Q: What does PBEsol give for MnFeGa2 (space group Fm-3m) (in the MnFeAl2 lattice)?
A: The magnetic moment is 0.68 μB/atom.

Task: estimate the PBEsol result for Cr3Si (space group Fm-3m).
Answer: magnetic moment 0.24 μB/atom

Q: What does PBEsol+SOC give for CoC2N2S2 (space group C2/m)?
A: The magnetic moment is 0.14 μB/atom.

Task: estimate the AM05 result for Fe3PbGe2 (space group P-6m2).
Answer: magnetic moment 1.06 μB/atom

Task: estimate the WC result for Sr2YFeO6 (space group Fm-3m) (remark: not the ground state).
Answer: magnetic moment 0.30 μB/atom

Task: estimate the optB88-vdW result for HfSc2Mn3Ge3 (space group Amm2).
Answer: magnetic moment 0.76 μB/atom

Q: What does PBEsol give for CrCo2 (space group Immm)?
A: The magnetic moment is 0.29 μB/atom.

Q: What does PBEsol give for PrIrPt (space group Imma) (uniaxially strained by -3% along [100]) (remark: doubtful)?
A: The magnetic moment is 0.67 μB/atom.

Q: What does PBEsol+SOC give for VSe2 (space group P4_2/mnm)?
A: The magnetic moment is 0.08 μB/atom.

Q: What does PBEsol give for NiCrF6 (space group R-3) (remark: not the ground state)?
A: The magnetic moment is 0.50 μB/atom.

Q: What does optB86b-vdW give for MnCoPtNi (space group Pmmm)?
A: The magnetic moment is 1.10 μB/atom.

Task: estimate the AM05 result for L12 FePt3 (space group Pm-3m) (+3% uniaxial strain along [110]) (remark: not the ground state).
Answer: magnetic moment 1.08 μB/atom
Measurements on unstrained FePt3 (disordered fcc, Fm-3m) find a saturation moment per atom of 1 μB (disordered by cold working, low temperature).

Task: estimate the r²SCAN result for Ti2Cu5Pd (space group I4/mmm).
Answer: magnetic moment 0.35 μB/atom

Task: estimate the PBEsol result for Fe4Cu5 (space group I4/mmm).
Answer: magnetic moment 1.12 μB/atom

Task: estimate the HSEsol result for FeGe2 (space group I4/mcm) (+1.6% biaxial strain parallel to (110)).
Answer: magnetic moment 0.70 μB/atom

Task: estimate the PBEsol+SOC result for NbAg2Cu (space group P4/mmm) (remark: doubtful: a missing or small moment may come from starting with too little spin, or none).
Answer: magnetic moment 0.00 μB/atom